{"formula": "Hf3Cu2Al4", "sg": "C2/m", "xc": "r²SCAN", "interband contribution to ε2 at 0.5 eV": 37, "interband contribution to ε2 at 0.75 eV": 29, "interband contribution to ε2 at 1 eV": 27, "interband contribution to ε2 at 1.25 eV": 24, "interband contribution to ε2 at 1.5 eV": 20, "interband contribution to ε2 at 2 eV": 17}